An ordered monolayer of the thiol C7H8S (R-SH → RS* + H*, R = benzyl, H* on a surface anion) on pristine (110) surface of rutile TiO2 was studied in optB88-vdW on rev-vdW-DF2 geometries (remark: not checked against measurements; sensitive to the slab's thickness; a small difference, which magnifies errors; at one density or more, not every molecule is bonded to the surface; at one density or more, protons moved, so the layer isn't quite the equation's product), where its energy change per molecule added on taking the packing density from 3.49 to 5.23 per nm² (negative if energy is released) equals -0.5 eV.